Calculated properties

r2SCAN meta-GGA predicts that InAs (F4̄3m) ((111) equi-biaxial tensile straining with free Poisson relaxation perpendicular to the plane) has a strain energy at 24% biaxial strain of 690.7 meV atom⁻¹ and a strain energy at 26% biaxial strain of 769.2 meV atom⁻¹.